crystal; space group; system; functional; remark; result
CuPd₂Ti; I4/mmm, #139; lattice fixed to that of HfPd₂Cu; rev-vdW-DF2; -; "electronic density of states near the Fermi level (within about 0.2 eV) 0.540 states/eV per atom; mean Fermi speed 3.743 10⁵ m/s"
NiTa₃; P4/mmm, #123; -; OFR2; doubtful; "electronic density of states near the Fermi level (within about 0.2 eV) 0.946 states/eV per atom; mean Fermi speed 2.896 10⁵ m/s"
RhCu2Al; P4/mmm; -; r2SCAN; -; "electronic density of states near the Fermi level (within about 0.2 eV) 0.231 states/eV per atom; mean Fermi speed 6.790 10⁵ m/s; unscreened plasma energy averaged over polarisation directions 5.558 eV; ħω_p,ab 6.293 eV; ħω_p,c 3.673 eV; orientationally averaged ρλ figure of merit 12.90 10⁻¹⁶ Ω m²"
CoRuZrSc; P4mm, #99; (100)-plane biaxial strain: +1.2%; optPBE-vdW; -; "electronic density of states near the Fermi level (within about 0.2 eV) 0.448 states/eV per atom; mean Fermi speed 3.254 10⁵ m/s; energy relative to the unstrained structure 4.346 meV/atom; mean in-plane stress (negative in compression) 3.561 GPa"
NiPt₄Co; P4/mmm, #123; ε_[100] = +2.25%, uniaxial; LDA; -; "electronic density of states near the Fermi level (within about 0.2 eV) 1.453 states/eV per atom; spin polarization around the Fermi energy -30.04 %; max. atomic spin moment ms 1.856 μB"
Mn₂AuLa; R3m, #160; -; BLYP; not the ground state; "electronic density of states near the Fermi level (within about 0.2 eV) 1.067 states/eV per atom; mean Fermi speed 1.957 10⁵ m/s; spin polarization around the Fermi energy -55.03 %; max. atomic spin moment ms 3.867 μB"
Zr3STe5; P3m1; -; rVV10; -; "electronic density of states near the Fermi level (within about 0.2 eV) 0.288 states/eV per atom; Hill-averaged shear modulus GH 18.62 GPa; Young's modulus (Voigt–Reuss–Hill average) 46.43 GPa; C11 75.22 GPa; C12 18.01 GPa; C13 14.97 GPa"
dimolybdenum nitride (Mo₂N); R3̄m, #166; at a pressure of 8 GPa; r2SCAN+SOC; -; "electronic density of states near the Fermi level (within about 0.2 eV) 0.524 states/eV per atom; mean Fermi speed 4.155 10⁵ m/s"
palladium (Pd); R3̄m, #166; -; HSE06; -; electronic density of states near the Fermi level (within about 0.2 eV) 1.624 states/eV per atom
LaLu2Zn; P4mm; -; PBEsol; -; "electronic density of states near the Fermi level (within about 0.2 eV) 1.074 states/eV per atom; mean Fermi speed 2.894 10⁵ m/s; Hill-averaged shear modulus GH 29.26 GPa; Young's modulus (Voigt–Reuss–Hill average) 73.13 GPa; C11 85.23 GPa; C12 21.39 GPa"
Ru₃Pt; Pm3̄m, #221; lattice fixed to that of PtCu₃; PBEsol; -; "electronic density of states near the Fermi level (within about 0.2 eV) 0.828 states/eV per atom; mean Fermi speed 7.171 10⁵ m/s; unscreened plasma energy averaged over polarisation directions 9.971 eV; orientationally averaged ρλ figure of merit 3.761 10⁻¹⁶ Ω m²"
Au₂IrIn₃; P4/mmm, #123; lattice fixed to that of Mg₃IrAu₂; HSE06; -; electronic density of states near the Fermi level (within about 0.2 eV) 0.348 states/eV per atom
Ag₅Rh; P4/mmm, #123; -; HSEsol; -; "electronic density of states near the Fermi level (within about 0.2 eV) 0.335 states/eV per atom; spin polarization around the Fermi energy -32.49 %; max. atomic spin moment ms 1.253 μB"
Zn₂CuAg; P6₃/mmc, #194; -; HSE06; -; electronic density of states near the Fermi level (within about 0.2 eV) 0.296 states/eV per atom
omega-phase columbium; -; -; AM05+SOC; -; "electronic density of states near the Fermi level (within about 0.2 eV) 0.980 states/eV per atom; mean Fermi speed 4.401 10⁵ m/s"
Al₂TiSi; Cmcm, #63; lattice fixed to that of ZrAl₂Si; r2SCAN; -; electronic density of states near the Fermi level (within about 0.2 eV) 0.308 states/eV per atom
ZnAgCaSi₂; I4̄m2, #119; -; OFR2; -; electronic density of states near the Fermi level (within about 0.2 eV) 0.196 states/eV per atom
Sc3InS; Pm-3m; -; LAK; -; electronic density of states near the Fermi level (within about 0.2 eV) 0.550 states/eV per atom
WGe; P4/nmm, #129; -; HSE06; -; electronic density of states near the Fermi level (within about 0.2 eV) 0.147 states/eV per atom
Rh₂Mg₂P; P4/mbm, #127; -; r2SCAN+SOC; -; electronic density of states near the Fermi level (within about 0.2 eV) 0.434 states/eV per atom
SnCd₄Te₅; I4/mmm, #139; -; r2SCAN+SOC; -; electronic density of states near the Fermi level (within about 0.2 eV) 0.238 states/eV per atom
Ga₃Zn; P6̄m2, #187; lattice fixed to that of ZnAl₃; HSE06; -; "electronic density of states near the Fermi level (within about 0.2 eV) 0.333 states/eV per atom; mean Fermi speed 11.14 10⁵ m/s"
Rh₄Ti₂SiGe; Cmmm, #65; +1.5% (001) biaxial strain, out-of-plane dimension fixed; HSE06; -; "electronic density of states near the Fermi level (within about 0.2 eV) 0.111 states/eV per atom; energy relative to the unstrained structure 10.96 meV/atom; mean in-plane stress (negative in compression) 8.262 GPa"
Pd₅Mg; Cmmm, #65; -; HSE06; -; electronic density of states near the Fermi level (within about 0.2 eV) 0.592 states/eV per atom
WTiN₂; I4₁/amd, #141; -; r2SCAN+rVV10; -; electronic density of states near the Fermi level (within about 0.2 eV) 0.531 states/eV per atom
Ba2Ag; I4/mcm; -; PBEsol; -; "electronic density of states near the Fermi level (within about 0.2 eV) 1.221 states/eV per atom; Hill-averaged shear modulus GH 7.12 GPa; Young's modulus (Voigt–Reuss–Hill average) 18.80 GPa; C11 33.87 GPa; C12 13.18 GPa; C13 9.62 GPa"
NiAs-type TiAs; P63/mmc; +4.5% shear strain between [11-20] and [1-100]; HSE06; -; "electronic density of states near the Fermi level (within about 0.2 eV) 0.579 states/eV per atom; mean Fermi speed 3.129 10⁵ m/s"
SnCd₄S₅; I4/mmm, #139; at a pressure of 2 GPa; PBEsol; -; electronic density of states near the Fermi level (within about 0.2 eV) 0.133 states/eV per atom
Zn₃AuMg₂; R3̄m, #166; -; SCAN+rVV10; -; electronic density of states near the Fermi level (within about 0.2 eV) 0.232 states/eV per atom
Mo₃TiC₂Sn₂; P3m1, #156; lattice fixed to that of Nb₃TiC₂Sn₂; optB88-vdW; -; electronic density of states near the Fermi level (within about 0.2 eV) 0.598 states/eV per atom
L12 Rh₃V; -; +2.4% strain along [001], no Poisson relaxation; optB88-vdW; -; "electronic density of states near the Fermi level (within about 0.2 eV) 0.672 states/eV per atom; mean Fermi speed 4.530 10⁵ m/s; energy relative to the unstrained structure 9.421 meV/atom; applied uniaxial stress (σ > 0 for tension) 9.211 GPa"
AlSnInSc; Pmmm, #47; -; TM; -; electronic density of states near the Fermi level (within about 0.2 eV) 0.448 states/eV per atom